DFT results

* KLaRu2O6 (I-42m), -0.75% biaxial strain in the (001) plane: r²SCAN mean density of states in a window of roughly ±0.2 eV centred on EF 0.265 states/eV per atom, spin polarization near the Fermi level -90.83 %, largest single-site spin moment (m_max) 1.401 μB, strain-induced change in total energy 1.640 meV atom⁻¹, mean biaxial stress (tension positive) -2.646 GPa
* ordered In0.5Ga0.5YN2 (No. 111), +1.5% equibiaxial strain in (100): SevenNet-0+D3(BJ) (machine-learned potential) strain-induced change in total energy 2.369 meV atom⁻¹, mean biaxial stress (tension positive) 1.539 GPa
* AgLiTa2O6 (silver lithium tantalum oxide) (No. 146): PBE (remark: doubtful) harmonic average of the effective mass of holes over crystal directions 1.862 m0
* Mn-Pt-Pd compound Mn5Pt2Pd3 (No. 10): PBEsol (remark: doubtful: it includes the strain energy of another functional's geometry) enthalpy of formation -0.10 eV atom⁻¹
* TaAs (I41md): PET-OMat-S (machine-learned potential) lowest optical phonon frequency at Γ (imaginary shown as negative) 121.9 cm^-1
* As1 B3 P2 (No. 119), uniaxial strain ε = -1% along [100]: r²SCAN (remark: without LO-TO splitting) ω_max(Γ) 799 cm^-1
* Rb2KVO8 (rubidium potassium vanadium oxide) (No. 121): MACE-MPA-0 (machine-learned potential) (remark: without LO-TO splitting) ω_max(Γ) 883 cm^-1
* Ag2Nb3S6Te (Amm2): PBEsol atomic volume 18.9 Å³ per atom
* Pt-Zn-Al-Sn compound Pt3Zn3AlSn (No. 38): PBE enthalpy of formation -0.40 eV atom⁻¹
* In3GaTeSe3 (Pm), -0.75% biaxial strain in the (001) plane: PBE+D3(BJ) (remark: doubtful: the gap is so narrow that the bands may be inverted) electron effective mass m* 0.06 m0
* cubic AgTaO3: LDA electron effective mass m* 0.33 m0
* MnSe (manganese selenide) (No. 166): PBE largest single-site spin moment (m_max) 4.056 μB